Calculated properties

Formula	Space group	System	Functional	Specific surface energy [J/m^2]
BaSrLaInO5	Pnma	(100) surface	r²SCAN	0.87